PBEsol ΔSCF on r2SCAN+rVV10 geometries gives a C atom (bonded to 2 C and N) of intact adsorbed aniline on (-111)-oriented monoclinic HfO2 after surface hydroxylation (2.3 × 10¹⁴ terminal and 2.3 × 10¹⁴ bridging OH groups/cm²) (coverage 0.76 per nm²) (remark: its lab check passed, but had no case like this) a binding energy E_b of the carbon 1s level with respect to the vacuum level of the surface without adsorbates (calibrated to one measured line) of 291.09 eV.
HSE06 (relaxed in HSE06) predicts that interstitial H in amorphous In-Ga-Zn oxide (In:Ga:Zn = 1:4:1) (remark: a learned potential made the glass; the activation energy is too high, to judge by measurements) has a SD across samples of the long-range migration barrier (from the deepest site), charge +1 of 0.12 eV.
LAK ΔSCF on r2SCAN geometries gives an In atom (with a share of the trapped electrons; neighbours O at 2.09, 2.17, 2.31, 2.42 and 2.45 Å; nearest metal In at 3.03 Å; 1.65 Å from the defect) at an O vacancy (charge 0; the missing O was bonded to 2 In and 1 Ga; nearest metals In at 1.5 Å, In at 1.6 Å, Ga at 2.9 Å, Ga at 3.1 Å and In at 3.4 Å) in amorphous In-Ga-Zn-O (In:Ga:Zn = 3:1:2) (remark: not checked against measurements; a learned potential made the glass; it may ionize in a larger cell; includes a lasting rearrangement of the glass) an In 3d core-level binding energy shift relative to the In average in the defect-free film of -0.33 eV.
DFT-LDA gives wurtzite Al0.75Sc0.25N with Si on 6.25% of the cation sites and compensating vacancies on 2.08% of the cation sites ((0001) film at -2% biaxial strain, one quasi-random Al32Sc12Si3N48 cell) (remark: not checked against measurements) an ε_⊥^S (static, E ⊥ c) of 9.47 and an ε_zz (static, z ∥ c) at constant strain of 12.03.
r2SCAN+rVV10//rev-vdW-DF2 gives AlClI on the γ-TiAl(110) surface terminated by Al (remark: the same calculation in rev-vdW-DF2 missed its lab check; the slab's lower magnetic state isn't used) a formation energy relative to Al(s), HCl(g), HI(g) and H2(g) of -3.74 eV.
r2SCAN ΔSCF predicts that the O atom (of those within 4 Å) whose 1s level changes most at an O vacancy holding one H (charge -1; with two electrons trapped on metals) in amorphous Ga-Zn oxide (Ga:Zn = 2:1) (remark: not checked against measurements; a learned potential made the glass; some sites include a lasting rearrangement of the glass; most sites are probably less stable than at charge +1) has a 1σ of the O 1s CLS (N = 6 sites) of 0.56 eV.
r²SCAN predicts that antimony on the nitrogen site (SbN) in beta-silicon nitride (on the N site with 3 Si neighbours at a mean 1.74 Å, net spin 1 μB at charge +1 and 0 μB at charge 0) (remark: it has rearranged away from the named sites; one charge is never the lowest (negative U); this method missed its lab check) has an ε(+1/0) − E_v of 1.27 eV and an E_c − ε(+1/0) of 3.72 eV.
rev-vdW-DF2 predicts that B in place of one Ir atom 2.2 Å below the Ir(111) surface (B relaxes off the site) has a height of the boron atom over the uppermost atoms of the pristine surface of -1.22 angstrom, an off-centre displacement of the boron atom of 1.55 angstrom, a nearest B–Ir separation of 2.04 angstrom, a q_Bader(B) of 0.50 e and a maximum host-atom displacement Δr_max of 0.17 angstrom.
r²SCAN predicts that a Ga atom (with a share of the trapped electrons; neighbours O at 1.87, 1.91 and 1.98 Å; nearest metal In at 2.70 Å; 1.52 Å from the defect) at an O vacancy (charge 0; the missing O was bonded to 1 In, 1 Ga and 1 Zn; nearest metals Ga at 1.5 Å, In at 1.9 Å, Zn at 3.0 Å, Zn at 3.4 Å and Zn at 3.7 Å) in low-density a-InGaZnO4 (ρ = 5.24 g/cm³) (remark: a learned potential made the glass) has a Δn_s in the atomic sphere relative to the same atom without the defect of 0.10.
r2SCAN on r2SCAN+rVV10 geometries gives the adsorbed product of the step Sn-O-H* + HfCl4 → Sn-O-HfCl3* + HCl (earlier: SnCl4 binds at O-H and loses Cl as HCl, then H2O replaces the grafted group's Cl with OH, releasing HCl (three times)) on (101) surface of α-cristobalite SiO2 with a single-silanol density of 4.9 nm⁻² (coverage 0.61 per nm²) (remark: the product may have lower forms) an adsorption-induced vacuum level shift ΔE_vac (relative to the surface without adsorbate) of 0.04 eV.
transition-state theory on ωB97M(2)//PBE0-D3(BJ) predicts that the gas-phase reaction Ge(NEtMe)2 → GeH(NEtMe) + MeN=CHMe (remark: not checked against measurements) has a decadic logarithm of k∞ in s⁻¹ at a temperature of 200 °C of -3.7, a decadic logarithm of k∞ in s⁻¹ at a temperature of 300 °C of -0.6 and a decadic logarithm of k∞ in s⁻¹ at a temperature of 400 °C of 1.6.
r2SCAN + harmonic transition-state theory predicts that interstitial hydrogen (H_{i}) diffusion in iridium monosilicide (IrSi) (#62) (no tunneling, direction unspecified) (remark: not checked against measurements) has a ratio of the diffusion coefficient of deuterium to that of hydrogen at 100 °C of 1.04, a ratio of the diffusion coefficient of deuterium to that of hydrogen at 400 °C of 0.84 and a ratio of the diffusion coefficient of deuterium to that of hydrogen at 800 °C of 0.77.
GGA-PBEsol gives TiO2 (anatase) ((112) film at -0.5% biaxial strain, space group C2/c, the ideal anatase cell's axes a ≤ b, single domain at 0 K and fixed strain) (remark: the same calculation in r2SCAN+rVV10 missed its lab check) an orientationally averaged static dielectric constant of 50.9, an out-of-plane static dielectric constant of 56.1, a static dielectric tensor component ε_aa of 61.7, a static permittivity ε_b of 61.7 and a static dielectric tensor component ε_cc of 29.2.
rev-vdW-DF2//r2SCAN+rVV10 gives the reaction SiH2Cl* → SiHCl* + H* (decomposition of an adsorbed fragment; the group's H moves to a surface Si atom that is three or more bonds from its site, and its Si atom bonds to a surface C atom that is two bonds from its site) at the two atoms of one dimer (Si-SiH2Cl and Si-Cl) on otherwise clean Si(001) 2×1 surface with one C atom in the nearest equivalent outermost-layer site not bonded to the site (2.36 nm² cell) (remark: r2SCAN+rVV10 missed its lab check on barriers; a lower path may exist; the reference surface relaxed to a lower form) an activation energy E_a of 1.40 eV and a reverse barrier height E_b,rev of 1.77 eV.
optB88-vdW on rev-vdW-DF2 geometries gives an ordered monolayer of the alcohol C4H10O (R-OH → RO* + ½ H2, R = butyl) on bare W(110) substrate (4.04 molecules per nm², 2 per cell) (remark: this kind of calculation missed its lab check; such changes were mostly too negative; noisy by about 0.05 eV) a work function change upon coating of -2.17 eV.
r²SCAN gives substitutional Sn on the Ta site in amorphous Ru37Ta37N26 (mean over sites) (remark: not checked against measurements; a learned potential made the glass; some hops differ from the host atom's; only 1 site gave a value; sites were chosen for an easy hop of the host's atom) a binding energy to a neighboring Ta vacancy (positive = attractive) of 0.21 eV and an activation energy offset from tantalum self-diffusion by vacancy hopping (migration energy difference minus vacancy binding energy) of -0.80 eV.
PBEsol + a Boltzmann size-effect model gives tungsten aluminum boride MAB phase (averaged over orientations, single crystal with fully diffuse surfaces) (remark: not checked against measurements; its bulk resistivity comes from a calculation that missed its lab check) a ρ(295 K) of a square wire, w = h = 5 nm of 92.9 micro-ohm cm, a ρ(295 K) of a square wire, w = h = 10 nm of 60.8 micro-ohm cm, a ρ(295 K) of a square wire, w = h = 20 nm of 44.3 micro-ohm cm and a ρ(295 K) of a square wire, w = h = 50 nm of 34.5 micro-ohm cm.
r2SCAN ΔSCF on r2SCAN+rVV10 geometries gives a surface Al atom (bonded to 3 O, and to N of the adsorbate; 0.3 Å above the adsorbate-free surface's top heavy atom; one of 2 alike) beside intact adsorbed ZrCp(NMe2)3 on pristine α-Al2O3(0001) (coverage 0.73 per nm²) (remark: its lab check passed, but had no case like this; partly dissociated, with a bond stretched by over 18%; its calibration, in a metal, may not carry over; at best metastable, as a reacted form is lower) a binding energy E_b of the aluminum 2p3/2 level with respect to the vacuum level of the surface without adsorbates (calibrated to one measured line) of 78.06 eV.
r²SCAN gives an O atom (bonded to 3 In and 1 Ga; 2.77 Å from the defect) at interstitial H (charge -1; as H on metal; nearest metals Ga at 1.5 Å, Ga at 3.0 Å, In at 3.0 Å, Ga at 3.1 Å and Ga at 3.2 Å) in amorphous In-Ga-O with In:Ga = 3:1 (remark: not checked against measurements; a learned potential made the glass; usually not the lowest form at this charge; without the cell's charged background, about 0.2 eV higher per unit of positive charge; with the core hole its sign may differ) an initial-state O 1s binding energy relative to the average for oxygen in the defect-free film of 0.16 eV and an O 1s binding energy shift without final-state effects, relative to the same atom in the absence of the defect of -0.24 eV.
DFT-LDA predicts that h-BN-like AlN with 41.7% Sc substitution on the cation sublattice, layers constrained to be planar (clamped to the wurtzite phase's (0001) plane at 0% biaxial strain, one quasi-random Al28Sc20N48 cell) (remark: not checked against measurements) has a unit-cell parameter a of 3.302 angstrom and a c-axis lattice constant of 4.394 angstrom.
r2SCAN+rVV10 predicts that the etch step *NbOCl2 + *Cl → NbOCl3(g) (the Nb is an adatom, and takes Cl from the terrace) on Nb(110) with 3.3 Cl per nm² on its terrace (1.23 nm² cell) (remark: the saddle may be that of another motion) has a ZPE(TS) − ZPE(IS), with IS the start of the reaction path of -0.01 eV.
B3LYP-D4/C-PCM gives the aqueous cleavage of the Si-O bond of Si(CH3)3-OSiH3 (a cluster model of a low-k organosilicate) by NH2OH (by its O) (3 further explicit waters, etchant at 1 mol/L, associative path) (remark: this method missed its lab check) a ΔG at 25 °C from the lower to the upper of the two points defining the ωB97M-V barrier of 121.8 kJ/mol.
optB88-vdW//r2SCAN+rVV10 gives the reaction EtOH → OEt* + H* (by O-H scission; EtOH = ethanol) on bare C54-TiSi2(001) (1.57 nm² cell) (remark: not checked against measurements; other bonds change too; the slab has a lower form) an energy of the adsorbed products relative to the separated reactants of -1.98 eV.
r2SCAN on r2SCAN+rVV10 geometries gives the reaction Ta-O + H2O → Ta-OH + H-O of one molecule with one Ta-O bond in Ta2O5 glass (at one 2.06 Å bond picked for a low transition state, with the attacked Ta bonded to 5 O, and the leaving O to 2 Ta at an angle of 139° to the bond) (remark: not checked against measurements; a learned potential made the glass; other bonds change too; the search is unsure in glasses with a metal) a relative energy ΔE of the reactant complex (free gas + empty glass = 0) of -0.54 eV.